First-principles data

According to PBEsol, neutral Bi on the In site in indium bismuth telluride (In2BiTe) (R-3m) (28-atom supercell) (remark: doubtful) has a mean density of states in a window of roughly ±0.4 eV centred on EF of 0.408 states/eV per atom.
At the MS-B86bl level, an Ir substitutional on Sr in infinite-layer CuSrO2 (substitution level 1/8) shows a mean density of states in a window of roughly ±0.4 eV centred on EF of 0.157 states/eV per atom.
At the r²SCAN+D3(BJ) level, a Sn substitutional on Ti in L12 Pt3Ti (25% Sn-doped) shows a mean density of states in a window of roughly ±0.4 eV centred on EF of 0.445 states/eV per atom.
At the WC level, a Nb substitutional on Mo in D019 Ir3Mo (25% Nb-doped) shows a mean density of states in a window of roughly ±0.4 eV centred on EF of 0.569 states/eV per atom.